Simulation summary

tetragonal AgAlSiSe₄ (space group #82) (ε = +2% along [001], all other strain components zero) was studied in DFT (PBEsol), where its calculated band gap equals 1.80 eV. cubic Y₂Rh₆BC (space group #225) was studied in hybrid DFT (HSE06), where its calculated band gap equals 0.00 eV. Within DFT (r2SCAN), tetragonal Mg₂CdHgSe₄ (space group #82) is found to have a calculated band gap of 1.62 eV. Within HSE12, orthorhombic Sc₂TiO₅ (space group #36) is found to have a calculated band gap of 5.53 eV. Within DFT (PBEsol), CsBr2 (space group C2/m) is found to have a calculated band gap of 2.07 eV. Within DFT (PBEsol), orthorhombic Hf₃Mo (space group #71) (cell parameters taken from Ti₃Mo) is found to have a calculated band gap of 0.00 eV. Within hybrid DFT (HSE06), CsRbInGaO4 (space group I-4) (at 9 GPa) is found to have a calculated band gap of 4.25 eV. orthorhombic ScGa₂N₃ (space group #44) (cell parameters taken from ScIn₂N₃) was studied in hybrid DFT (HSE06), where its calculated band gap equals 2.42 eV. Within HSEsol, rhombohedral ZrSi₂N₄ (space group #160) is found to have a calculated band gap of 3.13 eV. Within optB86b-vdW, rhombohedral Zr₂CSn (space group #166) is found to have a calculated band gap of 0.00 eV. Within DFT (PBEsol), trigonal Li₂GeF₆ (space group #162) (cell parameters taken from Li₂PbF₆) is found to have a calculated band gap of 5.62 eV. Within DFT (r2SCAN), orthorhombic Ca₂MgIn₃Zn₄ (space group #21) is found to have a calculated band gap of 0.00 eV. BeMg3Se4 (space group I-42m) was studied in hybrid DFT (HSE06), where its calculated band gap equals 3.74 eV. Within GW (G0W0@HSE06), tetragonal SrLa₂S₂F₄ (space group #139) is found to have a calculated band gap of 3.63 eV. LiMgAgTe2 (space group I-4m2) was studied in TASK, where its calculated band gap equals 2.48 eV. Within mBEEF, tetragonal LiVPd₂ (space group #123) is found to have a calculated band gap of 0.00 eV. γ-Ge3N4 (space group Fd-3m) (at 10 GPa) was studied in DFT (PBEsol), where its calculated band gap equals 2.25 eV. tetragonal K₂MgCdAs₂ (space group #115) was studied in DFT-LDA, where its calculated band gap equals 0.36 eV. monoclinic AlB₃P₄ (space group #8) was studied in WC, where its calculated band gap equals 0.41 eV. rhombohedral Sn₇Se₅Te₂ (space group #166) (cell parameters taken from Pb₇Se₅Te₂) was studied in hybrid DFT (HSE06) (remark: doubtful: the gap is so narrow that the bands may be crossed or inverted), where its calculated band gap equals 0.14 eV. Within HISS, monoclinic CaZnAs (space group #12) is found to have a calculated band gap of 0.97 eV. Zn4SbPN6 (space group Cm) was studied in DD-r²SCANH, where its calculated band gap equals 3.02 eV. Within DFT (r2SCAN), orthorhombic La₂AlSi (space group #38) is found to have a calculated band gap of 0.00 eV. Within SCAN0, trigonal W₂Mo₂S₇Se (space group #156) ((0001) biaxial strain, ε = -1.5%) is found to have a calculated band gap of 2.15 eV. tetragonal CaLa₂Ga₃ (space group #123) was studied in BEEF-vdW, where its calculated band gap equals 0.00 eV. Within DFT (r2SCAN), tetragonal MgLa₃Y₂ (space group #123) (+0.75% [110] uniaxial strain) (remark: doubtful: it relaxed to a cell whose proportions differ from the given one's by over 8%) is found to have a calculated band gap of 0.00 eV. orthorhombic TiIrGeSi (space group #65) (cell parameters taken from RuIrGeSi) was studied in DFT (PBEsol), where its calculated band gap equals 0.00 eV. Within DSH, rhombohedral Zn₃CdO₈ (space group #148) (remark: doubtful: the step to a band edge, which was taken from another method's bands, may not hold here) is found to have a calculated band gap of 5.46 eV. orthorhombic Pd₅In (space group #65) was studied in hybrid DFT (HSE06), where its calculated band gap equals 0.00 eV. Within HSE12s, AgCu2AlS4 (space group I-42m) is found to have a calculated band gap of 0.00 eV. orthorhombic SrSn₄Se₃S₂ (space group #71) was studied in hybrid DFT (HSE06), where its calculated band gap equals 0.57 eV. Within optB86b-vdW, WReSe3Te (space group P3m1) is found to have a calculated band gap of 0.00 eV.